First-principles data

r2SCAN+rVV10 predicts that CdC5ONH5Cl2 (C2/c) has an enthalpy of formation of -0.47 eV per atom.